Simulation summary

crystal  space group  method  result
ZrV5Mo6  Immm  r²SCAN  shortest V–Mo distance 2.58 angstrom; shortest Zr–Mo distance 2.73 angstrom
Ba3MgRuIrO9  P-3m1  r²SCAN  B0 116 GPa